Computed values

formula & symmetry & system & theory & remark & result \\
\hline
amorphous InGaZnO4 with 6.9 OH per nm² & - & N atom (bonded to 2 C and Hf; accepting an H bond from O; one of 2 alike) of intact adsorbed Hf(NMe2)4, coverage 0.86 per nm² & PBEsol ΔSCF on r²SCAN+rVV10 geometries & not checked against measurements; one small patch, and a learned potential made the glass; the surface is metastable, as it has a lower form & N 1s core-electron binding energy shift (ΔCEBE) relative to N coordinated by 2 C and one Hf in the free TDMAH molecule -0.48 eV \\
β-trisilicon tetranitride & - & Nb replacing Si (NbSi), charge +1, atom: N with 2 Si at 1.75 Å and 1 Nb at 1.92 Å, 1.9 Å from the defect & HSE06 ΔSCF on r²SCAN geometries & such values missed their lab check & N 1s binding energy shift with respect to the corresponding site in the pristine bulk 0.64 eV; N 1s core-level shift with respect to the site-averaged pristine bulk value 0.74 eV \\
pristine Ir(111) & - & N atom (bonded to 2 C and Ti) of intact adsorbed Ti(NMe2)4, 0.98 nm⁻² coverage & PBEsol ΔSCF on r²SCAN+rVV10 geometries & not checked against measurements; the hole is probably overscreened in this small cell; a charge-transfer final state, so the main line may lie higher & N 1s core-level shift (CLS) from N bonded to 2 C and one Ti in an isolated TDMAT molecule, referred to the vacuum level by adding the adsorbate-free slab's work function 0.52 eV \\
a-HfO₂/a-SiO₂ between TiN(001) electrodes with 1.7 extra O atoms per nm² & - & N atom (bonded to 5 Ti at 2.07 to 2.19 Å and 1 La at 2.85 Å; bonded to the added La; in the electrode's outer plane against the amorphous HfO2) at La on Hf's site (2.9 Å into the amorphous HfO2 from the electrode's outer plane) in a stack & PBEsol ΔSCF on r²SCAN geometries & atoms' shifts narrowly missed their lab check; one small model of the interface; includes a wider rearrangement of the stack & N 1s core-level shift relative to the same atom in the defect-free structure -0.06 eV; contribution of initial-state effects to the nitrogen 1s XPS shift compared with the same atom without the defect -0.01 eV; N 1s ΔBE, final-state part (with defect minus without, same atom) -0.05 eV \\
SiO2 on Si3N4 (model 2) & - & N atom (bonded to 4 Si at 1.80 to 2.03 Å; 2.0 Å from the defect's centre; 5.5 Å into the amorphous Si3N4 from the interface) at a Si dangling bond (backed by three N) (charge +1; 6.4 Å into the amorphous Si3N4 from the interface) in a stack & PBEsol ΔSCF on HSE06 geometries & atoms' shifts narrowly missed their lab check; one small model of the interface & N 1s core-level shift relative to the same atom in the defect-free structure 1.55 eV; contribution of initial-state effects to the nitrogen 1s XPS shift compared with the same atom without the defect 1.75 eV; N 1s ΔBE, final-state part (with defect minus without, same atom) -0.20 eV \\
magnesia & Fm-3m, no. 225 & N replacing O complexed with a missing O atom (NO–VO), charge -1, atom: N with 6 Mg at 2.05 to 2.06 Å, part of the defect & r²SCAN ΔSCF & such values missed their lab check & N 1s core-level shift with respect to N_O in the -1 charge state 0.00 eV; initial-state component of the N 1s XPS chemical shift, referenced to nitrogen substituting for oxygen in the -1 charge state 0.13 eV; final-state relaxation contribution to the N 1s BE shift (reference: N on the O sublattice at charge -1) -0.13 eV \\
amorphous SiO2 with 4.1 OH per nm² & - & N atom (in C11H24HfN3; bonded to 2 C and Hf; one of 2 alike) of reacted HfCp(NMe2)3 (turned into C11H24HfN3 (with H from the slab, on O)), coverage 0.69 per nm² & HSE06 ΔSCF on r²SCAN+rVV10 geometries & not checked against measurements; one small patch, and a learned potential made the glass; the surface is metastable, as it has a lower form; other products may be lower & N 1s core-level shift relative to N bonded to 2 C and one Hf in gas-phase CpHf(NMe2)3 -0.18 eV \\
bare (111) slab of bixbyite-phase In₂O₃ & - & N atom (in C2H6N; bonded to 2 C, and to 2 In of the surface) of the adsorbed product of the step SiMe3(NMe2) → SiMe3* + NMe2*, 0.56 nm⁻² coverage & r²SCAN ΔSCF on r²SCAN+rVV10 geometries & not checked against measurements; the product may have lower forms & N 1s core-electron binding energy (CEBE) relative to that of N with 2 C and one Si as bonded neighbours in the free Me3SiNMe2 molecule -0.84 eV; N 1s core-electron binding-energy shift excluding final-state relaxation, relative to N coordinated by 2 C and Si in gas-phase SiMe₃(NMe₂) 1.15 eV; final-state contribution to the N 1s core-level shift relative to N bonded to 2 C and Si in gas-phase SiMe3(NMe2) -1.99 eV \\
O-precovered Ru(0001) (0.25 ML, hcp sites, 2×2) & - & N atom (bonded to 2 C and Hf; one of 2 alike) of intact adsorbed Hf(NMe2)4, 0.99 nm⁻² coverage & r²SCAN ΔSCF on r²SCAN+rVV10 geometries & not checked against measurements & binding-energy shift ΔE_B of the N 1s level from that of N bound to 2 C and Hf in gaseous Hf[N(CH3)2]4 after addition of the adsorbate-free surface's work function φ -0.15 eV; N 1s core-level shift in the initial-state approximation, referenced to N bonded to 2 C and Hf in gaseous tetrakis(dimethylamido)hafnium and vacuum-aligned by adding the adsorbate-free surface's work function 1.50 eV; final-state (screening) part of the N 1s shift (relative to N bonded to 2 C and Hf in gaseous Hf(NMe2)4, after adding the adsorbate-free surface's work function) -1.65 eV \\
Mo(110) slab with a p(2×1) array of O adatoms in threefold-coordinated hollows (½ monolayer) & - & N atom (bonded to 2 C and Si) of intact adsorbed SiH3(NiPr2), 0.89 nm⁻² coverage & r²SCAN ΔSCF on r²SCAN+rVV10 geometries & not checked against measurements; at best metastable, as a reacted form is lower; the hole is probably overscreened in this small cell & ΔBE(N 1s) vs. N bonded to 2 C and Si in SiH₃(NiPr₂)(g) (adsorbate-free surface work function added) -0.29 eV; final-state (screening) part of the N 1s shift (relative to N bonded to 2 C and Si in gaseous SiH3(NiPr2), after adding the adsorbate-free surface's work function) -1.71 eV \\
bare, unpassivated (10-10) AlN & - & N atom (bonded to 2 C and Si, and to Al of the surface; one of 2 alike) of intact adsorbed SiMe2(NMe2)2, 1.08 nm⁻² coverage & HSE06 ΔSCF on r²SCAN+rVV10 geometries & not checked against measurements; at best metastable, as a reacted form is lower & N 1s core-level binding energy minus that of N bonded to 2 C and one Si in SiMe2(NMe2)2(g) 1.82 eV \\
bare, unpassivated (110) NiAl & - & N atom (bonded to 2 Ni and 3 Al of the surface) of reacted NF3 (split into N (on Al and Ni) and 3 × F (on Al)), 1.08 nm⁻² coverage & RPBE ΔSCF on r²SCAN+rVV10 geometries & not checked against measurements; other products may be lower & N 1s binding energy shift relative to N bonded to 3 F in gas-phase NF₃, with the work function of the adsorbate-free surface added -12.67 eV \\
Al₂O₃ layer on the (0001) surface of GaN & - & N atom (bonded to 3 Ga at 1.91 to 2.00 Å and 1 Al at 1.92 Å; 2.4 Å from the defect's centre; 0.7 Å into the GaN from the interface at the N face (000-1) of GaN) at interstitial H (charge -1; 2.2 Å into the GaN from the interface at the N face (000-1) of GaN) in a stack & PBEsol ΔSCF on HSE06 geometries & atoms' shifts narrowly missed their lab check; one small model of the interface; the glass has partly ordered & N 1s core-level shift relative to the same atom in the defect-free structure -0.80 eV; contribution of initial-state effects to the nitrogen 1s XPS shift compared with the same atom without the defect -0.78 eV; N 1s ΔBE, final-state part (with defect minus without, same atom) -0.02 eV \\
wurtzite GaN & P63mc & vacancy of Ga next to interstitial H, charge -2, atom: N with 1 H at 1.04 Å and 3 Ga at 1.94 to 1.95 Å, 1.0 Å from the defect & HSE06 ΔSCF on r²SCAN geometries & such values missed their lab check & N 1s core-level binding energy shift from the defect-free crystal -0.12 eV \\
Al₂O₃ layer on the (0001) surface of Al₀.₂₅Ga₀.₇₅N & - & N atom (bonded to 1 Al at 1.87 Å and 3 Ga at 1.94 to 1.97 Å; 3.3 Å from the defect's centre; 6.1 Å into the Al0.25Ga0.75N from the interface at the N face (000-1) of Al0.25Ga0.75N) at an N vacancy (charge 0; spin moment 1 μB; 6.1 Å into the Al0.25Ga0.75N from the interface at the N face (000-1) of Al0.25Ga0.75N) in a stack & PBEsol ΔSCF on HSE06 geometries & atoms' shifts narrowly missed their lab check; one small model of the interface; the glass has partly ordered; the mean of any spin-split line & N 1s core-level shift relative to the same atom in the defect-free structure -0.27 eV \\
clean Si(100)-p(2×2) with buckled dimers & - & N atom (bonded to 2 C, and to Si of the surface) of intact adsorbed pyridine, 0.85 nm⁻² coverage & PBEsol ΔSCF on r²SCAN+rVV10 geometries & not checked against measurements; less sure, as electrons probably drifted into a level that the hole pulls down & core-level N 1s binding-energy shift (relative to N bonded to 2 C in gaseous pyridine) 0.65 eV \\